HSE06@PBE run on Ge₂STe (R3m, #160), biaxially strained by +1.5% in the (0001) plane finished: calculated energy band gap = 0.45 eV
HSE run on SnCd₃SSe₃ (Cm, #8), keeping the Pb₃SnSSe₃ lattice finished: calculated energy band gap = 1.00 eV
HSE run on Hg₃BeSeTe₃ (Amm2, #38) finished: calculated energy band gap = 0.51 eV
GGA-PBEsol run on Cs₄Se₂TeS₃ (P1, #1), ordered P1 structure with 25% unlike-atom pairs (remark: doubtful: a label or description may not fit the structure that was computed) finished: calculated energy band gap = 0.77 eV
GGA-PBEsol run on HgNb₃Ta₂ (Cmmm, #65) finished: calculated energy band gap = 0.00 eV
rev-vdW-DF2 run on La₂PBr₂ (P3̄m1, #164) finished: calculated energy band gap = 0.00 eV
r²SCAN run on Cu₂CaO₃ (Pmmn, #59), biaxially strained by -1% in the (001) plane finished: calculated energy band gap = 0.00 eV
HSE run on IrRhPt4Al8 (P2/m) finished: calculated energy band gap = 0.00 eV